Computed values

compound & symmetry & system & functional & remark & result & experimental value \\
\hline
LaNi$_4$Zn & P$\bar{6}$m2 & - & optB88-vdW & doubtful & electronic DOS in a window of about ±0.4 eV centered on the Fermi energy 0.740 states/eV per atom & - \\
VNbO$_4$ & P2$_1$/c & neutral missing niobium atom, 36-atom cell & WC & - & electronic DOS in a window of about ±0.4 eV centered on the Fermi energy 0.347 states/eV per atom; degree of spin polarisation around E$_F$ 85.06 %; net spin magnetisation per cell 7 μB; largest single-site spin moment (m$_{max}$) 1.508 μB & - \\
LiYGa$_4$ & P$\bar{6}$m2 & neutral missing yttrium atom, 36-atom cell & SCAN & - & electronic DOS in a window of about ±0.4 eV centered on the Fermi energy 0.206 states/eV per atom & - \\
Mg$_6$GaSb & Pmm2 & neutral missing antimony atom, 32-atom cell & PBE & - & electronic DOS in a window of about ±0.4 eV centered on the Fermi energy 0.417 states/eV per atom & - \\
MnCo2Ge & Fm-3m & - & PBEsol & - & electronic DOS in a window of about ±0.4 eV centered on the Fermi energy 0.412 states/eV per atom; degree of spin polarisation around E$_F$ 62.45 %; largest single-site spin moment (m$_{max}$) 2.983 μB & ordered moment 3.6 μB (L21, for Mn) \\
Ti$_8$Si$_7$Ge & P2/m & neutral missing silicon atom (site 1 of 5), 32-atom cell & PBEsol & - & electronic DOS in a window of about ±0.4 eV centered on the Fermi energy 0.671 states/eV per atom & - \\
monoclinic trinickel tetraselenide & - & selenium-site sulfur (5-fold site), 12.5% S & r²SCAN & - & electronic DOS in a window of about ±0.4 eV centered on the Fermi energy 0.611 states/eV per atom & - \\
Si$_3$CGe$_2$ & Imm2 & - & GFN1-xTB (tight binding) & - & electronic DOS in a window of about ±0.4 eV centered on the Fermi energy 0.073 states/eV per atom & - \\
Sr$_2$VReO$_6$ & Fm$\bar{3}$m & - & PBE & doubtful & electronic DOS in a window of about ±0.4 eV centered on the Fermi energy 0.441 states/eV per atom; largest single-site spin moment (m$_{max}$) 0.952 μB & - \\
Ag$_6$SbAsO$_8$ & P23 & - & PBEsol+D3(BJ) & - & electronic DOS in a window of about ±0.4 eV centered on the Fermi energy 0.373 states/eV per atom & - \\
TiP & Fm-3m & neutral P vacancy, 32-atom cell & PBEsol & - & electronic DOS in a window of about ±0.4 eV centered on the Fermi energy 0.630 states/eV per atom & - \\
β-tin Ge & I41/amd & - & PBE & - & electronic DOS in a window of about ±0.4 eV centered on the Fermi energy 0.424 states/eV per atom & - \\
Si$_2$CGe & P3m1 & carbon-site boron (site 2 of 2), 12.5% B & r²SCAN & doubtful & electronic DOS in a window of about ±0.4 eV centered on the Fermi energy 0.086 states/eV per atom & - \\
ZrAlB$_4$ & Pmmm & under +1% of biaxial strain in the (001) plane ({10-10} on the underlying hexagonal axes) & PBE & - & electronic DOS in a window of about ±0.4 eV centered on the Fermi energy 0.173 states/eV per atom & - \\
C14 Be$_2$Mo & - & neutral molybdenum on the beryllium site (site 2 of 2), 36-atom cell & r²SCAN & - & electronic DOS in a window of about ±0.4 eV centered on the Fermi energy 0.324 states/eV per atom & - \\
Ag$_3$AsO$_4$ (silver arsenate) & P$\bar{4}$3n & arsenic-site phosphorus, 1 in 4 & rev-vdW-DF2 & - & electronic DOS in a window of about ±0.4 eV centered on the Fermi energy 0.080 states/eV per atom & - \\